DFT results

compound  system  functional  Ru-Cl distance (breaking bond) [Å]  Mayer bond order of the scissile ruthenium–chlorine bond  H-O distance (breaking bond) [Å]  Mayer bond order of the scissile hydrogen–oxygen bond  length of the developing ruthenium–oxygen bond [Å]  Mayer's bond order for the nascent ruthenium-oxygen bond
gas-phase protonolysis TS for Ru(OH)Cl3 + H2O → Ru(OH)2Cl2 + HCl  reaction path with 2S+1 = 1  ωB97X-D3(BJ)  2.46  0.61  1.21  0.41  1.89  0.73